ZrCl$_{3}$ (P6$_{3}$/mcm, No. 193) / r²SCANh (remark: in its own antiferromagnetic order) / net magnetic moment: 0.00 μB per atom
TiOBr (Pmmn, No. 59) / r²SCANh (remark: in its own antiferromagnetic order) / net magnetic moment: 0.00 μB per atom
L10 TiAl / optB86b-vdW / net magnetic moment: 0.00 μB per atom
hcp Tb (P63/mmc) / HSE06+D3 (remark: 4f moments left out) / net magnetic moment: 0.65 μB per atom [measured: saturation moment per atom = 9.34 μB (extrapolated to 0 K)]
LaCoGe$_{3}$ (I4mm, No. 107) / r²SCANh / net magnetic moment: 0.00 μB per atom
Ce7Ni3 (P63mc) / AM05 / net magnetic moment: 0.00 μB per atom
B1 CrN / r²SCAN+rVV10 (remark: in its own antiferromagnetic order) / net magnetic moment: 0.00 μB per atom
Fe$_{3}$Al$_{2}$Si$_{4}$ (Cmcm, No. 63) / r²SCAN-L / net magnetic moment: 0.00 μB per atom